First-principles data

Calculations on an O atom (neighbours Ga at 1.84 Å (which has 4 O), Zn at 1.89 Å (3 O), In at 2.09 Å (4 O); 2.82 Å from the defect) at an O vacancy (charge +2; the missing O was bonded to 1 In, 1 Ga and 1 Zn; nearest metals In at 2.3 Å, Zn at 2.4 Å, Ga at 2.7 Å, Zn at 2.9 Å and Zn at 3.5 Å) in reduced-density amorphous InGaZnO4 (ρ = 4.75 g cm⁻³) with r2SCAN with a full core hole (remark: such values missed their lab check; a learned potential made the glass; includes a lasting rearrangement of the glass) yield a change in oxygen K-edge X-ray absorption onset energy from that of the same atom without the defect of 0.25 eV and an O K-edge XAS spectral centroid relative to that of the same atom in the absence of the defect of -0.06 eV.